We ran r²SCAN on neutral titanium on the niobium site in C$_{2}$NbTi (space group P4/mmm, No. 123) (32-site supercell, all Δμ = 0 relative to the elemental phases) and found that its formation energy E$_{f}$ is -0.6 eV. When the Al$_{2}$CuSc$_{3}$(101) surface (space group P4/mmm, No. 123) (slab thickness = 12.3 Å) is calculated with HISS, the calculated band gap is 0.0 eV.